Calculated properties

We ran r2SCAN+rVV10 on MgHg3S4 (space group P-43m) and found that its bulk modulus is 61 GPa.
When ordered MgSe0.75S0.25 (space group R3m) is calculated with r²SCAN, the bulk modulus is 52 GPa.
When Ag2CdSiTeS3 (space group Cm) is calculated with r²SCAN, the bulk modulus is 52 GPa.
When KFe2S3 (potassium iron sulfide) (space group Cmcm) is calculated with r²SCAN, the bulk modulus is 21 GPa.
When Rb2SiS3 (space group C2/m) is calculated with r²SCAN, the bulk modulus is 18 GPa.
When Tm6IO12 (space group R-3) is calculated with r²SCAN, the bulk modulus is 161 GPa.
When MnFeAl intermetallic (space group P63/mmc) is calculated with r²SCAN, the bulk modulus is 136 GPa.
When vanadium monoxide (space group Pmmn) is calculated with r2SCAN+U, the bulk modulus is 180 GPa.
When diphosphorus tetrabromide (space group P-1) is calculated with r2SCAN+D4, the bulk modulus is 8 GPa.
We ran r2SCAN+rVV10 on KTm2Ag3Se5 (space group Cmcm) and found that its bulk modulus is 47 GPa.
When Mn5Co6Si (space group Immm) is calculated with r²SCAN, the bulk modulus is 215 GPa.
When ZnAlSbTe (space group P3m1) is calculated with r2SCAN+rVV10, the bulk modulus is 54 GPa.